DFT results

1. monoclinic Ge3SbSe6 [P21/m], (10-1) facet, outermost layer Se, subsurface Sb, Se and GeSe: r2SCAN+rVV10 work function φ 4.83 eV
2. Zr6AuBi [Pm-3], (100) surface, ending in half a plane of Zr over Zr2Bi: DFT (r2SCAN) work function φ 3.33 eV